| compound | space group | case | method | remark | result |
|---|---|---|---|---|---|
| orthorhombic LuGe2 | No. 65 | under biaxial strain of +2% in the (100) plane, other dimensions fixed | rev-vdW-DF2 | - | DOS within ~0.2 eV of EF 0.396 states/eV per atom; energy difference ΔE with respect to the unstrained lattice 7.237 meV per atom; mean in-plane stress σ∥ (positive = tensile) 2.988 GPa |
| orthorhombic NiSi | No. 59 | under biaxial strain of +3.6% in the (010) plane, other dimensions fixed | SevenNet-0 (machine-learned potential) | doubtful: it relaxed to a cell whose proportions differ from the given one's by over 8% | lowest optical-branch frequency at the BZ center (negative for an imaginary mode) 126.1 1/cm |
| orthorhombic BN | No. 42 | - | rVV10 | - | energy per atom referenced to the P63/mmc structure -0.14 meV per atom |
| tetragonal ordered AlP0.75As0.25 | No. 115 | +2.25% biaxial strain parallel to (001) | PET-OMat-S+D3(BJ) (machine-learned potential) | - | energy difference ΔE with respect to the unstrained lattice 7.665 meV per atom; mean in-plane stress σ∥ (positive = tensile) 2.586 GPa |
| cubic Ca3SiS | No. 221 | - | PET-OMAD-S (machine-learned potential) | - | volume per atom 27.8 Å^3/atom |
| rhombohedral LaSb2FeO6 | No. 146 | P = 5 GPa | GGA-PBEsol | - | magnetization M 0.50 μB per atom |
| L12 NbZn3 | - | - | WC | - | stiffness matrix element C44 112.6 GPa; Poisson's ratio (Voigt–Reuss–Hill average) 0.251; longitudinal wave speed cL in a polycrystal 5.602 km/s; transverse wave speed cT in a polycrystalline solid 3.228 km/s; θD from the mean sound velocity 438.1 K |
| cubic ordered Ge0.125Sn0.875 | No. 215 | +0.8% uniaxial strain parallel to [110] | GGA-PBEsol | - | DOS within ~0.2 eV of EF 0.078 states/eV per atom; energy difference ΔE with respect to the unstrained lattice 0.306 meV per atom; uniaxial stress (tension positive) 0.466 GPa |